Simulation summary

Y2NiPd3Ge4 in P-4m2, #115
functional: DFT (r2SCAN)
plasma frequency: 5.07 eV
rms Fermi velocity: 5.57 ×10⁵ m/s
resistivity times mean free path: 11.2 ×10⁻¹⁶ Ω m²
lowest plasma frequency: 4.49 eV
highest plasma frequency: 5.33 eV
resistivity times mean free path along best axis: 9.91 ×10⁻¹⁶ Ω m²

Eu3Ta2N6 in I4/mmm, #139
functional: DFT (r2SCAN)
plasma frequency: 1.34 eV
rms Fermi velocity: 1.23 ×10⁵ m/s
resistivity times mean free path: 36.0 ×10⁻¹⁶ Ω m²
lowest plasma frequency: 0.57 eV
highest plasma frequency: 1.59 eV
resistivity times mean free path along best axis: 25.8 ×10⁻¹⁶ Ω m²

BaCu4Zn9 in I4/mcm, #140
functional: DFT (r2SCAN)
plasma frequency: 4.15 eV
rms Fermi velocity: 4.96 ×10⁵ m/s
resistivity times mean free path: 15.5 ×10⁻¹⁶ Ω m²
lowest plasma frequency: 3.91 eV
highest plasma frequency: 4.26 eV
resistivity times mean free path along best axis: 15.2 ×10⁻¹⁶ Ω m²

Sr2MgPt2 in Immm, #71
functional: DFT (r2SCAN)
plasma frequency: 4.63 eV
rms Fermi velocity: 6.86 ×10⁵ m/s
resistivity times mean free path: 16.8 ×10⁻¹⁶ Ω m²
lowest plasma frequency: 3.62 eV
highest plasma frequency: 5.24 eV
resistivity times mean free path along best axis: 14.2 ×10⁻¹⁶ Ω m²